Calculated properties

Q: What does ωB97M-V/SMD//B3LYP-D4 with no outer waters give for the aqueous conversion of [La(C2H4O7P2)(H2O)5]⁻ (distorted dodecahedral, singlet, ligand bound by 3 phosphoryl O, protonated at alcohol O) to [La(C2H5O7P2)(OH)(H2O)6]⁻ (capped square antiprismatic, singlet, ligand bound by 2 phosphoryl O, protonated at alcohol O and phosphoryl O) (balanced by liquid water; ligand, in any protonation state: 1-hydroxyethane-1,1-diphosphonate) (remark: not checked against measurements)?
A: The standard Gibbs energy change at 25 °C is 29.1 kJ mol⁻¹.

Q: What does PBEsol at r²SCAN's lattice give for the (V(N)–Hᵢ) defect complex in α-gallium(III) nitride (Cs-symmetric defect, net charge 0)?
A: The ⟨d(H–Ga)⟩ over 2 Ga neighbors of the defect H is 1.678 Å.

Task: estimate the transition-state theory on HSE06-D3(BJ)//r²SCAN+rVV10 result for the reaction O-MoCl4* + BEt3 → O-MoEtCl3* + BEt2Cl (ligand swap with a co-reactant; following O-H* + MoCl5 → O-MoCl4* + HCl; the grafted Mo is bonded to one O of the surface) on alpha-cristobalite SiO₂ (101) surface, single silanol coverage 4.9 /nm² (A = 1.63 nm² per surface cell) (remark: not checked against measurements).
Answer: log10 of the rate coefficient in s⁻¹ for crossing the barrier out of the adsorbed state at 100 °C -0.2, log10 of the rate coefficient in s⁻¹ for crossing the barrier out of the adsorbed state at 200 °C 2.1, log10 of the rate coefficient in s⁻¹ for crossing the barrier out of the adsorbed state at 300 °C 3.5 and log10 of the rate coefficient in s⁻¹ for crossing the barrier out of the adsorbed state at 400 °C 4.6

Task: estimate the transition-state theory on optB88-vdW//r²SCAN+rVV10 (no better than guessing on published processes) result for the initial uptake of bis(2,4-dimethylpentadienyl)ruthenium after the inhibitor (dimethylamino)trimethylsilane (100 Pa; a full layer wherever it stays) on uncovered Ru(0001) compared with a SiOCH surrogate, methylated amorphous SiO₂ carrying 2.8 Si-bound CH₃ and 1.4 OH per nm² (precursor pressure of 10 Pa) (remark: r2SCAN+rVV10 missed its lab check on sticking probabilities; first steps on ideal surfaces, not a film's selectivity; one patch of a glass that a learned potential made; the slab may have a lower form; this approach missed its lab check on selectivity; uptake on Ru(0001) may be too high).
Answer: log10 of the uptake selectivity for Ru(0001) over SiOCH (ratio of rates) at 150 °C -1.2, log10 of the uptake selectivity for Ru(0001) over SiOCH (ratio of rates) at 250 °C -1.3 and log10 of the uptake selectivity for Ru(0001) over SiOCH (ratio of rates) at 350 °C -1.4

Task: estimate the r²SCAN-D4//ωB97X-D3(BJ) result for the oxidative addition reaction Ir(acac)(CO) + SiH₄ → IrH(SiH₃)(acac)(CO) in the gas phase (acac: acetylacetonate) (remark: the same calculation in ωB97M-V missed its lab check on transition metals' reaction enthalpies).
Answer: reaction enthalpy ΔH_r (298 K) -255.3 kJ mol⁻¹

Q: What does r²SCAN+rVV10 give for a free-standing (100) film of 6 cation layers cut from rutile (P42/mnm) TiO2 (2×2 cell, with 8 H2O taken up on each face per 54 Å² cell) (remark: not checked against measurements)?
A: The average bond length d_avg of surface O coordinated to 2 metal atoms is 1.87 Å, the ⟨q_Bader⟩ of surface O_2c is -1.13 e, the average bond length d_avg of surface O coordinated to 3 metal atoms is 1.97 Å, the ⟨q_Bader⟩ of surface O_3c is -1.19 e, the mean cation–OH bond distance for 1-fold coordinated OH at the surface is 1.94 Å and the average Bader charge on surface OH species coordinated to 1 metal atom is -0.62 e.

Task: estimate the r²SCAN-D4//PBE0-D3(BJ) result for the gas-phase reaction Ge(NEt2)4 + H2S → Ge(NEt2)3(SH) + HNEt2 (remark: not checked against measurements; a lower saddle may have been missed; the barrier from the reactants' complex may be much higher).
Answer: one-step enthalpic barrier at 298 K, measured from the isolated reactants 85.4 kJ mol⁻¹

Q: What does optB88-vdW//rev-vdW-DF2 give for HBr* dissociation to Br* and H* on the Al-terminated Al₃Ti(110) surface (remark: not checked against measurements)?
A: The energy of reaction with all species adsorbed separately is -1.43 eV.